Computed values

Task: estimate the r2SCAN result for orthorhombic La2FeSn4 in Amm2, no. 38.
Answer: V/N 27.1 Å^3/atom

Q: What does r2SCAN+rVV10 give for monoclinic RbZnInAs2 in C2/m, no. 12?
A: The electron density-of-states effective mass is 0.29 m_e, the conduction band effective density of states N_c at room temperature is 3.9e+18 cm^-3, the splitting between the lowest and second-lowest conduction bands is 0.25 eV, the effective mass of a hole (m*_h) is 0.54 m_e, the density of states effective mass of holes is 1.6 m_e and the effective density of states at the valence band edge at room temperature is 5.2e+19 cm^-3.